Simulation summary

Q: What does AM05 give for Al8YZr3 (P3m1, trigonal)?
A: The mean density of states in a window of roughly ±0.4 eV centred on E_F is 0.425 states/eV per atom.

Task: estimate the r²SCAN result for BaIn2Te4 (Cccm, orthorhombic).
Answer: theoretical bandgap 1.32 eV

Task: estimate the BLYP result for CrRu (Pm-3m, cubic).
Answer: magnetic moment per atom 1.02 μB per atom

Q: What does PET-OMAD-S (machine-learned potential) give for AgAl2Zn4 (C2/m, monoclinic)?
A: The G_Hill is 18.76 GPa, the Young's modulus (Voigt–Reuss–Hill average) is 51.96 GPa, the VRH Poisson's ratio is 0.385, the longitudinal acoustic velocity (polycrystalline average) is 3.955 km s⁻¹, the v_t (polycrystal) is 1.711 km s⁻¹ and the elastic-constant Debye temperature T_D is 230.0 K.

Q: What does optB88-vdW+U give for AgZnInS3 (Cm) (on the lattice of AgCdInS3)?
A: The theoretical bandgap is 0.28 eV.

Task: estimate the r²SCAN result for L12 Ni3Pt ((110)-plane biaxial strain: -1%).
Answer: volume per atom 11.8 Å^3/atom

Task: estimate the r2SCAN+D3(BJ)-ATM result for AgF6KPt (P312, trigonal) (remark: doubtful: it includes the strain energy of another functional's geometry).
Answer: formation energy from the elements -1.89 eV atom⁻¹

Q: What does PBEsol give for AuNiP2Sr2 (P-6m2, hexagonal)?
A: The formation energy from the elements is -0.89 eV atom⁻¹.

Task: estimate the r2SCAN+rVV10 result for In2Ga2AlAs5 (I-4m2).
Answer: volume per atom 24.7 Å^3/atom

Task: estimate the r²SCAN result for CaCo2SbSi (I4mm, tetragonal) ((001)-plane biaxial strain: +1.2%).
Answer: wavenumber of the lowest-lying optical phonon at the Brillouin zone centre (negative if imaginary) 149.4 1/cm

Q: What does SG4 give for Cd2Se3TeZn2 (Pm, monoclinic) (remark: without LO-TO splitting)?
A: The highest optical phonon frequency at Γ is 205 1/cm.

Q: What does PBEsol+DMFT give for CoFe2Ni2Pt (P4mm, tetragonal) ((110) biaxial strain, ε_∥ = -2.4%, ε_⊥ = 0)?
A: The theoretical bandgap is 0.00 eV.

Q: What does optB88-vdW give for PdTi (P4/nmm, tetragonal) (remark: doubtful: the average over energy may be far from the value at the Fermi level itself, and can even change the other way)?
A: The mean density of states in a window of roughly ±0.2 eV centred on E_F is 1.075 states/eV per atom.

Q: What does r²SCAN give for CsI4In2Tl (P2/m, monoclinic) (+1% strain along [010], no Poisson relaxation)?
A: The mean NN distance is 3.545 Å, the shortest In–X distance (X in the first shell) is 3.474 Å and the distance from In to its farthest first-shell neighbor is 3.616 Å.

Task: estimate the rev-vdW-DF2 result for AuPdRhZr (Pmmm, orthorhombic).
Answer: mean density of states in a window of roughly ±0.2 eV centred on E_F 0.198 states/eV per atom and ⟨v_F⟩ 3.594 10⁵ m/s

Task: estimate the HSE06 result for Ga2LaSc (Fm-3m, cubic).
Answer: theoretical bandgap 0.00 eV